DFT results

Compound	Space group	Method	Remark	Formation energy [eV per atom]
Rh3Au	Pm-3m, #221	LDA	-	0.2
Ti6W5Rh	Immm, #71	HSE06	doubtful: it includes the strain energy of another functional's geometry	0.0